Calculated properties

Q: What does DFT (PBEsol) give for GeZrO₄ in Pc, #7?
A: The average nearest-neighbor distance at the 7-coordinate Ge site is 2.098 Å.

Q: What does DFT (PBEsol) give for GeCSe₄ in C2/m, #12?
A: The average nearest-neighbor distance at the 7-coordinate Ge site is 2.989 Å.